With PBEsol on HSE06 geometries, we obtain for the Ga_Si–Co_i center in Si (charge 0, spin 1, about C3v symmetry, nucleus: Si with 4 Si at 2.35 to 2.36 Å, 4.52 Å from the atom with the most spin, mean of 3 alike) (remark: the isotropic part lacks core polarization) a ²⁹Si isotropic hyperfine coupling constant of -3.68 MHz and an A_dip(²⁹Si) (A∥ = A_iso + 2A_dip) of -0.64 MHz.
Calculations on the Au_Si defect in 4H-SiC (4H polytype, charge -2, spin 1/2, on the hexagonal site of Si, about Cs symmetry, nucleus: Si with 4 C at 1.84 to 1.90 Å, 3.07 Å from the atom with the most spin, mean of 2 alike) with DD-PBE0 on HSE06 geometries (remark: rough, as it's sensitive to the k-mesh; the isotropic part lacks core polarization) yield a ²⁹Si isotropic hyperfine coupling constant of 16.5 MHz and an A_dip(²⁹Si) (A∥ = A_iso + 2A_dip) of -0.61 MHz.